Simulation summary

Ag2CuSn (P21/m, monoclinic) | SevenNet-0 (machine-learned potential) | shear modulus (Hill average): 10.78 GPa | Young's modulus (Hill average): 30.94 GPa
Cu2GaAlO4 (P-3m1), (10-10) surface, 10.1 Å film | DFT (LDA) | electron affinity: 4.39 eV
PbSiC2 (P-4m2, tetragonal) | PBE+D3(BJ) | computed widest gap near the Fermi level: 0.970 eV | computed gap between filled and empty levels: 0.970 eV
zinc-blende aluminium phosphide, neutral vacancy on the P sublattice, 54-atom cell | DFT (r2SCAN) (remark: doubtful: the moment doesn't fit the electron count, so bands are partly filled on this k-mesh) | net spin moment of the cell: 0.750 μB | largest spin moment on one atom: 0.039 μB
BeZnO2 (I-42d), (110) surface, 4.5 Å film | DFT-PBEsol | ionization potential: 6.34 eV
SnSeTe, ultrathin sheet | DFT-PBE | lattice constant a: 3.971 Å | lattice constant b: 6.943 Å | mean distance to the nearest neighbour: 2.816 Å | height between the outermost atoms: 3.595 Å | mean distance from Se to its 3 nearest neighbours: 2.758 Å
Al3PAsSb (P3m1, trigonal), (11-20)-oriented surface, 4.1 Å film | MACE-MPA-0 (machine-learned potential) | surface energy: 0.51 J/m²
SrCaSn2O6 (Fm-3m, cubic) | WC (remark: doubtful: it includes the strain energy of another functional's geometry) | energy of mixing from CaSnO3 and SrSnO3 in the Pm-3m structure: 1.008 meV/atom
rock-salt TaC (Fm-3m), Nb substituting for Ta, 1 in 16 | DFT (LDA) | density of states within about 0.4 eV of the Fermi level: 0.315 states/eV per atom
InGa2Al3P6 (P31m) | DFT-PBEsol | Vickers hardness (empirical estimate): 6.646 GPa | longitudinal speed of sound in a polycrystal: 6.430 km/s | transverse speed of sound in a polycrystal: 3.586 km/s | elastic Debye temperature: 430.4 K
L10 NiFe, neutral vacancy on the Fe sublattice, under -4.5% of biaxial strain in the (001) plane, 32-atom cell, Fe-rich | SevenNet-l3i5 (machine-learned potential) | defect formation energy: 0.80 eV
manganese phosphide (MnP) (Pnma, orthorhombic), (001)-oriented surface, 8.7 Å film | DFT-PBEsol | net moment: 0.79 μB per atom
HfZr2N3 (Immm, orthorhombic), (001)-oriented surface, 14.6 Å film | DFT-PBE | work function: 2.92 eV
Co3Fe (Pm-3m, cubic), (111)-oriented surface, 8.0 Å film | DFT-PBE (remark: doubtful) | net moment: 1.88 μB per atom
LiNbO3-type manganese metastannate, Ge replacing Sn, 1 in 8 | DFT-PBEsol (remark: doubtful) | density of states within about 0.4 eV of the Fermi level: 0.093 states/eV per atom
CdZnTe2 (P3m1, trigonal) | PET-OMAD-S (machine-learned potential) | energy of formation: -0.37 eV per atom